Calculated properties

compound & symmetry & theory & result \\
\hline
ScPdGe & P-62m & r2SCAN meta-GGA & imaginary part of the interband dielectric function at 0.5 eV 39; imaginary part of the interband dielectric function at 0.75 eV 23; imaginary part of the interband dielectric function at 1 eV 16; imaginary part of the interband dielectric function at 1.25 eV 15; imaginary part of the interband dielectric function at 1.5 eV 15; imaginary part of the interband dielectric function at 2 eV 17 \\
Ru$_2$HfY & P4/mmm, #123 & r2SCAN meta-GGA & minimum Hf–Ru interatomic distance 2.86 Å; minimum Y–Ru interatomic distance 2.86 Å \\
IrMnTiHf & F$\bar{4}$3m, #216 & r2SCAN meta-GGA & atomic volume 15.2 Å^3/atom \\
Al$_3$Cu$_7$Ca$_2$ & P2/m, #10 & r2SCAN meta-GGA & average QTAIM atomic volume of Ca 13.2 Å³; average QTAIM atomic volume of Cu 17.8 Å³; average QTAIM atomic volume of Al 12.5 Å³ \\
C6H10Cl6O2 & P21/c & r2SCAN+rVV10 & 2p-projected electron count per C site in the occupied bands 2.6; carbon 2p band centre (filled states only, valence band top at zero) -5.61 eV; 1s-projected electron count per H site in the occupied bands 0.7; hydrogen 1s band centre (filled states only, valence band top at zero) -5.35 eV; 2p-projected electron count per O site in the occupied bands 4.5; oxygen 2p band centre (filled states only, valence band top at zero) -3.61 eV \\
Zn$_2$Au$_2$LaCa & P$\bar{3}$m1, #164 & r2SCAN meta-GGA & calcium 3d density of states at the Fermi energy per eV per calcium atom 0.48; lanthanum 5d density of states at the Fermi energy per eV per lanthanum atom 1.13; lanthanum 4f density of states at the Fermi energy per eV per lanthanum atom 0.14; gold 5d density of states at the Fermi energy per eV per gold atom 0.050; zinc 3d density of states at the Fermi energy per eV per zinc atom 0.006 \\
MoCr$_3$Se$_8$ & Pm, #6 & r2SCAN+rVV10 & density of states at the Fermi level 0.10 per eV per atom \\
Cu$_3$Mn$_2$F$_{12}$·12H$_2$O & P$\bar{1}$, #2 & HSE06 hybrid DFT & computed smallest direct band-gap energy E$_g$,dir 3.73 eV \\